First-principles data

1. rutile cobalt difluoride, +1.6% biaxial strain in the (001) plane, other dimensions held: SevenNet-l3i5 (machine-learned potential) (remark: without LO-TO splitting) top optical phonon 438 cm-1
2. TiNbO4 [P-4m2]: SevenNet-0 (machine-learned potential) (remark: without LO-TO splitting) top optical phonon 553 cm-1
3. B2NP [R3m]: GGA-PBEsol (remark: without LO-TO splitting) top optical phonon 985 cm-1
4. sodium bismuthide (Na<sub>3</sub>Bi) [Fm-3m]: PET-OMat-S (machine-learned potential) (remark: without LO-TO splitting) top optical phonon 147 cm-1